DFT results

Task: estimate the DFT-r2SCAN result for hexagonal Au6Sr2Ba (P6/mmm, No. 191).
Answer: field gradient Vzz (Ba) 1.38 ×10²¹ V/m², field gradient's asymmetry (Ba) 0.00, quadrupole coupling size (Ba) 7.86 MHz, highest NQR line (Ba) 3.93 MHz, field gradient Vzz (Sr) -0.71 ×10²¹ V/m² and field gradient's asymmetry (Sr) 0.00

Q: What does r²SCAN+rVV10 give for monoclinic SnCrCsS4 (Pm, No. 6)?
A: The field gradient Vzz (Cs) is -14.6 ×10²¹ V/m², the field gradient's asymmetry (Cs) is 0.45, the quadrupole coupling size (Cs) is 1.21 MHz, the highest NQR line (Cs) is 0.254 MHz, the field gradient Vzz (Cr) is 0.54 ×10²¹ V/m² and the field gradient's asymmetry (Cr) is 0.38.

Q: What does DFT-r2SCAN give for orthorhombic Ag5YS4 (Immm, No. 71)?
A: The field gradient Vzz (Y) is 1.99 ×10²¹ V/m² and the field gradient's asymmetry (Y) is 0.59.

Q: What does DFT-r2SCAN give for Bi5Nb2O12 (C2/m)?
A: The field gradient Vzz (Nb) is -6.58 ×10²¹ V/m², the field gradient's asymmetry (Nb) is 0.42, the quadrupole coupling size (Nb) is 50.9 MHz and the highest NQR line (Nb) is 8.36 MHz.

Q: What does r²SCAN+rVV10 give for monoclinic Am2OI3 (C2/m, No. 12)?
A: The field gradient Vzz (O) is 2.16 ×10²¹ V/m², the field gradient's asymmetry (O) is 0.25, the quadrupole coupling size (O) is 1.34 MHz and the highest NQR line (O) is 0.396 MHz.

Q: What does DFT-r2SCAN give for orthorhombic InNi6Sb (Pmm2, No. 25)?
A: The field gradient Vzz (In) is 0.98 ×10²¹ V/m², the field gradient's asymmetry (In) is 0.84, the quadrupole coupling size (In) is 18.3 MHz, the highest NQR line (In) is 2.87 MHz, the field gradient Vzz (Sb) is 2.43 ×10²¹ V/m² and the field gradient's asymmetry (Sb) is 0.82.

Task: estimate the DFT-r2SCAN result for V2RhPt5 (Pbam).
Answer: field gradient Vzz (V) -1.16 ×10²¹ V/m², field gradient's asymmetry (V) 0.43, quadrupole coupling size (V) 1.46 MHz, highest NQR line (V) 0.306 MHz, field gradient Vzz (Rh) -3.26 ×10²¹ V/m² and field gradient's asymmetry (Rh) 0.07

Task: estimate the DFT-r2SCAN result for Au3SnP7 (P21/m).
Answer: field gradient Vzz (Sn) -9.53 ×10²¹ V/m² and field gradient's asymmetry (Sn) 0.31

Task: estimate the DFT-r2SCAN result for D88 pentavanadium trisilicide.
Answer: field gradient Vzz (Si) 3.32 ×10²¹ V/m² and field gradient's asymmetry (Si) 0.77

Task: estimate the DFT-r2SCAN result for Zn2GeSiAs4 (I-42m).
Answer: field gradient Vzz (Zn) -1.17 ×10²¹ V/m², field gradient's asymmetry (Zn) 0.00, quadrupole coupling size (Zn) 3.46 MHz, highest NQR line (Zn) 1.04 MHz, field gradient Vzz (Ge) 0.73 ×10²¹ V/m² and field gradient's asymmetry (Ge) 0.00

Q: What does DFT-r2SCAN give for orthorhombic Zn2Co3Mn (Cmmm, No. 65)?
A: The field gradient Vzz (Mn) is 0.47 ×10²¹ V/m², the field gradient's asymmetry (Mn) is 0.22, the quadrupole coupling size (Mn) is 3.72 MHz and the highest NQR line (Mn) is 1.11 MHz.

Task: estimate the DFT-r2SCAN result for monoclinic Zn3Ru2La2 (C2/m, No. 12).
Answer: field gradient Vzz (La) 3.49 ×10²¹ V/m², field gradient's asymmetry (La) 0.62, quadrupole coupling size (La) 17.4 MHz, highest NQR line (La) 3.57 MHz, field gradient Vzz (Ru) 14.7 ×10²¹ V/m² and field gradient's asymmetry (Ru) 0.90

Q: What does DFT-r2SCAN give for tetragonal FeTi2Hf8Sb5 (I422, No. 97)?
A: The field gradient Vzz (Hf) is -13.6 ×10²¹ V/m², the field gradient's asymmetry (Hf) is 0.51, the quadrupole coupling size (Hf) is 1109 MHz, the highest NQR line (Hf) is 231 MHz, the field gradient Vzz (Ti) is -3.53 ×10²¹ V/m² and the field gradient's asymmetry (Ti) is 0.05.

Task: estimate the DFT-r2SCAN result for monoclinic Bi2SeO10Te2 (C2/c, No. 15).
Answer: field gradient Vzz (Se) -1.85 ×10²¹ V/m² and field gradient's asymmetry (Se) 0.16

Q: What does DFT-r2SCAN give for rhombohedral Y3La5S8 (R-3m, No. 166)?
A: The field gradient Vzz (Y) is 0.71 ×10²¹ V/m² and the field gradient's asymmetry (Y) is 0.72.

Q: What does r²SCAN+rVV10 give for orthorhombic Ta2FeS5 (Cmcm, No. 63)?
A: The field gradient Vzz (Fe) is 5.98 ×10²¹ V/m², the field gradient's asymmetry (Fe) is 0.21, the field gradient Vzz (Ta) is 6.64 ×10²¹ V/m², the field gradient's asymmetry (Ta) is 0.76, the quadrupole coupling size (Ta) is 509 MHz and the highest NQR line (Ta) is 102 MHz.

Task: estimate the r²SCAN+rVV10 result for C14H15FO3S (P-1).
Answer: field gradient Vzz (S) -26.2 ×10²¹ V/m², field gradient's asymmetry (S) 0.65, quadrupole coupling size (S) 44.0 MHz, highest NQR line (S) 23.5 MHz, field gradient Vzz (F) 27.4 ×10²¹ V/m² and field gradient's asymmetry (F) 0.17

Task: estimate the r²SCAN+rVV10 result for orthorhombic Pd3K2Te4 (Fmmm, No. 69).
Answer: field gradient Vzz (K) 1.32 ×10²¹ V/m², field gradient's asymmetry (K) 0.07, quadrupole coupling size (K) 1.92 MHz, highest NQR line (K) 0.961 MHz, field gradient Vzz (Te) -2.33 ×10²¹ V/m² and field gradient's asymmetry (Te) 0.22

Task: estimate the r²SCAN+rVV10 result for monoclinic Ga2SO9TeH2 (P21/m, No. 11).
Answer: field gradient Vzz (Ga) 1.45 ×10²¹ V/m², field gradient's asymmetry (Ga) 0.48, quadrupole coupling size (Ga) 5.98 MHz, highest NQR line (Ga) 3.10 MHz, field gradient Vzz (H) 4.05 ×10²¹ V/m² and field gradient's asymmetry (H) 0.03

Task: estimate the r²SCAN+U result for trigonal PuFeBaO6 (P-31c, No. 163).
Answer: field gradient Vzz (Ba) -11.7 ×10²¹ V/m², field gradient's asymmetry (Ba) 0.00, quadrupole coupling size (Ba) 66.8 MHz, highest NQR line (Ba) 33.4 MHz, field gradient Vzz (Fe) 1.20 ×10²¹ V/m² and field gradient's asymmetry (Fe) 0.00

Task: estimate the DFT-r2SCAN result for orthorhombic AuCu2Pt (Cmmm, No. 65).
Answer: field gradient Vzz (Cu) -1.21 ×10²¹ V/m², field gradient's asymmetry (Cu) 0.36, quadrupole coupling size (Cu) 6.44 MHz and highest NQR line (Cu) 3.29 MHz

Q: What does r²SCAN+rVV10 give for trigonal Ba3P2Se8 (P-3m1, No. 164)?
A: The field gradient Vzz (P) is -0.012 ×10²¹ V/m² and the field gradient's asymmetry (P) is 0.00.

Q: What does DFT-r2SCAN give for tetragonal Ga4Au3CuY2 (P-4m2, No. 115)?
A: The field gradient Vzz (Y) is 3.63 ×10²¹ V/m², the field gradient's asymmetry (Y) is 0.09, the field gradient Vzz (Cu) is -0.46 ×10²¹ V/m², the field gradient's asymmetry (Cu) is 0.00, the quadrupole coupling size (Cu) is 2.44 MHz and the highest NQR line (Cu) is 1.22 MHz.

Task: estimate the DFT-r2SCAN result for WMo2 (I4/mmm).
Answer: field gradient Vzz (W) -2.32 ×10²¹ V/m², field gradient's asymmetry (W) 0.00, field gradient Vzz (Mo) 0.51 ×10²¹ V/m², field gradient's asymmetry (Mo) 0.00, quadrupole coupling size (Mo) 0.269 MHz and highest NQR line (Mo) 0.081 MHz